Simulation summary

- Mg3Y3PtSi2 in P-62m, neutral Si interstitial, 27-atom cell, from the pure elements: PBEsol formation energy 2.00 eV
- Y2PtNiC (yttrium platinum nickel carbide) in P4/mmm, neutral point defect Vac_Pt, 30 atoms per supercell, pure elements as reference: r²SCAN formation energy 2.23 eV
- Sn2BiSbSe5 in Cm, neutral point defect Sn_Sb, 36 atoms per supercell, pure elements as reference: HSE06 (remark: doubtful: it includes the strain energy of another functional's geometry) formation energy -0.40 eV
- Sr3TiAl2O9 (strontium titanium aluminum oxide) in P-3m1, neutral point defect Vac_Sr (site 2 of 2), 45 atoms per supercell, pure elements as reference: optB88-vdW (remark: doubtful: it includes the strain energy of another functional's geometry) formation energy 9.59 eV
- intermetallic IrCuAl2 in Cmme, neutral point defect Al_Ir, 32 atoms per supercell, pure elements as reference: PBEsol formation energy 4.25 eV
- Mg2CdO3 (magnesium cadmium oxide) in Cc, neutral point defect H_i, 36 atoms per supercell, pure elements as reference: MS1 (remark: doubtful: it includes the strain energy of another functional's geometry) formation energy 1.20 eV
- Sb6S4Se2Te3, neutral Sb-on-S antisite (site 3 of 4) in a sheet, 30-atom cell, from the pure elements: GAM (remark: doubtful: it includes the strain energy of another functional's geometry) formation energy 0.99 eV
- intermetallic Ta3Nb4Fe in P4/mmm, neutral point defect Vac_Fe, 32 atoms per supercell, pure elements as reference: r2SCAN+rVV10 (remark: doubtful: it includes the strain energy of another functional's geometry) formation energy 2.12 eV
- InAl5As6 (indium aluminum arsenide) in C2, neutral point defect Vac_As (next to 4 Al), 48 atoms per supercell, pure elements as reference: PBEsol formation energy 3.93 eV
- intermetallic HfZrMoZn in P4mm, neutral point defect Zr_Zn, 32 atoms per supercell, pure elements as reference: r2SCAN+SOC (remark: doubtful: it includes the strain energy of another functional's geometry) formation energy 1.40 eV
- LaAgOSe in P4/nmm, neutral point defect He_i, 32 atoms per supercell, pure elements as reference: r²SCAN formation energy 0.99 eV
- BaPbSn2O6 in Pmm2, neutral O vacancy (site 4 of 4), 40-atom cell, from the pure elements: MACE-MPA-0 (machine-learned potential) formation energy 3.98 eV
- intermetallic FePtPdNi in Amm2, neutral point defect Pt_Ni (site 1 of 2), 32 atoms per supercell, pure elements as reference: BEEF-vdW (remark: doubtful: it includes the strain energy of another functional's geometry) formation energy 0.14 eV
- K2SrCd2O4 (potassium strontium cadmium oxide) in C2/m, neutral point defect Sr_Cd, 27 atoms per supercell, pure elements as reference: optB88-vdW formation energy -2.52 eV
- Li2CaGe (lithium calcium germanide) in Fm-3m, neutral point defect Vac_Ge, 64 atoms per supercell, pure elements as reference: optB86b-vdW (remark: doubtful: it includes the strain energy of another functional's geometry) formation energy 4.24 eV
- YPdAs (yttrium palladium arsenide) in P31m, neutral point defect Vac_Y, 27 atoms per supercell, pure elements as reference: LDA (remark: doubtful: it includes the strain energy of another functional's geometry) formation energy 4.26 eV